First-principles data

When the (101) CuOSSc surface (P4/nmm, no. 129) (t_film = 16.5 Å) is calculated with HSE06 (remark: doubtful: the cells may differ in a second way, such as a distortion that only some of them made, so their differences needn't come from the stated change), the calculated band-gap energy is 2.29 eV.

We ran HSE06 on the (001) surface of Ba2Ca3Ag2 (C2/m) (8.8 Å film) and found that its calculated band-gap energy is 0.00 eV.

We ran LDA on Li2O3Sn (Cmc2_1, no. 36) and found that its calculated band-gap energy is 2.07 eV.

We ran PBEsol on the (11-20) surface of Ni2AuInSb (P3m1) (4.2 Å film) and found that its calculated band-gap energy is 0.00 eV.